Compound  Symmetry  Case  Method  Result  measured
In2PAs  R3m  (11-20) surface, 6.3 Å film  PET-OMAD-S+D3(BJ) (machine-learned potential)  γ_surf 0.88 J m⁻²  -
tetragonal SnO  -  two-dimensional structure, 3 layers thick  vdW-DF-cx  ionization energy 4.45 eV  SnO (P4/nmm): ionisation energy = 4.65 eV (film, p-type, measured in air, photoelectron spectroscopy in air)